DFT results

Within r2SCAN+D4, NH2Cl3 (P21/m) is found to have a computed VBM–CBM gap of 2.56 eV.
ClNa₄O₄Ta (#15) was studied in DFT-PBE, where its computed VBM–CBM gap equals 3.97 eV.
O₄ScU (#141) was studied in DFT-PBEsol, where its computed VBM–CBM gap equals 0.00 eV.
Within DFT-HSE06, matlockite-type BaClF (P4/nmm) is found to have a computed VBM–CBM gap of 6.84 eV.
Within DFT-HSE06, potassium hexafluoroarsenate (#148) is found to have a computed VBM–CBM gap of 8.15 eV.
CsRbSe (P4/mmm) was studied in DFT-HSE06, where its computed VBM–CBM gap equals 2.70 eV.
Within DD-r2SCANH with spin-orbit coupling, F₂OTe (#62) is found to have a computed VBM–CBM gap of 6.15 eV.
F₅Li₂Ni (#10) was studied in r2SCAN+U, where its computed VBM–CBM gap equals 1.29 eV.